1. Ti2AlSi3 (Amm2), (1 1 3) face, slab: large: DFT-r2SCAN H adsorption energy (r2SCAN) -0.44 eV
2. CuAl2 (Fddd), (001) surface, slab: large: DFT-r2SCAN H adsorption energy (r2SCAN) -0.34 eV, N adsorption energy (r2SCAN) -1.12 eV, hydrogen adsorption energy minus nitrogen adsorption energy with the r2SCAN meta-GGA functional 0.78 eV
3. Ni5GeTe2 (I4/mmm), (001) surface, slab: large: DFT-r2SCAN H adsorption energy (r2SCAN) -0.31 eV, E_ads of CO (r2SCAN) -0.02 eV, difference in adsorption energy (H minus CO) at the r2SCAN level -0.30 eV
4. Ni8Cu3Ga4Sn2Ge2 (R-3m), (0001) face: DFT-r2SCAN H adsorption energy (r2SCAN) -0.03 eV, E_ads of CH3 (r2SCAN) 0.34 eV, difference in adsorption energy (H minus CH3) at the r2SCAN level -0.37 eV
5. ScCoC (P4_2/mmc), (1 0 1) face, slab: large: DFT-r2SCAN H adsorption energy (r2SCAN) -0.83 eV
6. Pd5AgSn2 (Pbam), slab: large: DFT-r2SCAN H adsorption energy (r2SCAN) -0.55 eV, S adsorption energy (r2SCAN) -0.77 eV, hydrogen adsorption energy minus sulfur adsorption energy with the r2SCAN meta-GGA functional 0.22 eV
7. SrThNi4Ge2As2 (P4/mmm), (001) surface, slab: large: DFT-r2SCAN H adsorption energy (r2SCAN) 0.22 eV, E_ads of CO (r2SCAN) -0.74 eV, difference in adsorption energy (H minus CO) at the r2SCAN level 0.96 eV
8. Cu2VI5 (Pm), (100) surface: DFT-r2SCAN H adsorption energy (r2SCAN) 0.40 eV, E_ads of CO (r2SCAN) -0.86 eV, difference in adsorption energy (H minus CO) at the r2SCAN level 1.26 eV
9. Cu3Cd2Ga (R-3m), (10-11) face: DFT-r2SCAN H adsorption energy (r2SCAN) -0.15 eV
10. ScTi3C3N (P4/nmm), (0 0 1) face, slab: large: DFT-r2SCAN H adsorption energy (r2SCAN) -0.29 eV
11. RhPt2Cu (R-3m), (0001) face, slab: large: DFT-r2SCAN H adsorption energy (r2SCAN) -0.36 eV, E_ads of OOH (r2SCAN) 4.32 eV, difference in adsorption energy (H minus OOH) at the r2SCAN level -4.68 eV
12. MgCo10Zn4Si5 (P4/m), (0 0 1) face, slab: large: DFT-r2SCAN H adsorption energy (r2SCAN) -0.43 eV